## B2FeNi (Pmc21), (010) face, thickness t = 3.9 Å
GGA-PBE results
remark: doubtful
near-Fermi-level density of states (DOS, window half-width ≈ 0.2 eV): 1.190 states/eV per atom

## NZr (P63/mmc), (10-10) face, thickness t = 11.0 Å
WC results
E_vac − E_F: 2.6 eV
observed: NZr (Fm-3m): work function 3.9 eV

## O8Sn3Ti (C222), neutral fluorine interstitial defect, 36-atom cell, μ_i = μ_i(pure element)
SevenNet-0 (machine-learned potential) results
energy of formation: -0.4 eV

## Hf3O8Zr (Pmm2), neutral hafnium monovacancy (site 2 of 2), 24-atom cell, μ_i = μ_i(pure element)
GGA-PBEsol results
remark: doubtful
energy of formation: 16.6 eV